Simulation summary

1. orthorhombic AcThTe$_6$ [Amm2]: r2SCAN+rVV10 formation enthalpy -1.20 eV atom⁻¹
2. Ba2BeNpS5 [Cmc21]: r2SCAN+rVV10 formation enthalpy -1.98 eV atom⁻¹
3. tetragonal Sr$_3$In [P4/mmm]: r2SCAN meta-GGA formation enthalpy -0.28 eV atom⁻¹
4. cubic Fe$_3$Sb [Fm$\bar{3}$m]: r2SCAN meta-GGA formation enthalpy 0.15 eV atom⁻¹